{"formula": "the reaction Si2H6* → 2 SiH3* on Si-terminated CoSi2(111) precovered with 2.7 (Cp) per nm²", "case": "1.49 nm² cell", "xc": "RPBE//rev-vdW-DF2", "remark": "the barrier may be far too high, as the path may not begin at the reactant's lowest pose; the layer rearranges into a higher form than its reference, and a lower one may exist; the search may have missed a lower arrangement of the layer; the reactant is unbound in this method, so this means little", "activation barrier from the adsorbed reactant [eV]": 1.73}
{"formula": "t-Hf₀.₅Zr₀.₅O₂ (101) slab in vacuum (P42/nmc, 6 cation layers)", "case": "indexed on a 3.6 × 3.6 × 5.2 Å cell, Hf and Zr in alternate planes, bare, doped with 1 Zn for Hf and 1 O vacancy per 45 Å² cell, dopants in the outermost cation layer", "xc": "LDA on r2SCAN+rVV10 geometries", "remark": "the same calculation in r2SCAN+rVV10 missed its lab check; the doped film is only metastable; the doped film is only metastable with the dopants in the middle; includes a rearrangement of a face with the dopants in the middle", "segregation energy from the film's middle (negative if favorable) [eV per Zn]": -1.057}
{"formula": "MgO (magnesium oxide)", "case": "Sc incorporated on the Mg sublattice paired with B incorporated on the Mg sublattice, charge +2, Cs symmetry, local vibrational mode: the 2nd highest of 4", "xc": "r2SCAN", "share of the mode's kinetic energy (on the defect's B)": 0.74, "share of the mode's kinetic energy (on an O 1.41 Å from the defect's B, the highest in share of 3 such)": 0.14, "share of the mode's kinetic energy (on an O 1.41 Å from the defect's B, the 2nd highest in share of 3 such)": 0.06, "share of the mode's kinetic energy (on an O 1.41 Å from the defect's B, the 3rd highest in share of 3 such)": 0.03, "angle of the motion from a ⟨111⟩ direction (for the defect's B) [degrees]": 20}
{"formula": "hafnon (hafnium silicate)", "case": "Ni incorporated on the Hf sublattice, in its lowest form at each charge", "xc": "r2SCAN", "remark": "not checked against measurements", "relaxation volume (charge 0) [Å³]": 1.3}
{"formula": "wurtzite AlN", "sg": "P63mc", "case": "B on Al's site next to Si on Al's site, charge 0, C1 symmetry, local vibrational mode: the 3rd highest of 3, mostly of atoms other than the defect's B and Si, in a phonon gap", "xc": "HSE06 at r2SCAN's lattice", "remark": "its lab check passed, but had no case like this", "harmonic wavenumber [cm-1]": 601}
{"formula": "initially bare Al(111), then modified (added H: 10.9 per nm²)", "case": "recoil ejection of AlH from the surface, kick along the outward normal to the group AlH as a whole, which has 3 Al-Al and 3 Al-H bonds to the surface and whose Al lies 1.58 Å below the highest atom, 0.83 nm² cell at 0 K", "xc": "r2SCAN molecular dynamics", "remark": "not checked against measurements; the fragment may still share charge with the slab where its flight was stopped", "outward kinetic energy left to the AlH4 once it has escaped (estimated after a recoil of 4.123 eV) [eV]": 0.01}
{"formula": "(0001) face of beta-Si₃N₄ carrying 6.0 NH₂ sites and 6.0 NH sites per nm²", "case": "band of the Si-N stretch of NH2 bonded to Si (one mode per cell) at the reacting site after the step N-H* + SiMe3Cl → N-SiMe2Cl* + CH4, 1.5 nm² cell", "xc": "PBEsol", "remark": "the product may have lower forms", "mean length of the stretching bonds [Å]": 1.728}
{"formula": "NbI₅* dissociation to NbI₄* + I* on the (101̄2) face of Si-terminated NbSi₂ carrying 6.5 CH₃ per nm²", "case": "1.53 nm² cell", "xc": "rev-vdW-DF2", "remark": "this method missed its lab check on clean surfaces' barriers; the surface itself rearranges; includes a transfer of charge that depends on the cell, and is probably overstated; the barrier may be far too high, as the path may not begin at the reactant's lowest pose; the layer rearranges into a higher form than its reference, and a lower one may exist; may include a further rebuilding of the surface", "activation barrier from the adsorbed reactant [eV]": 1.97}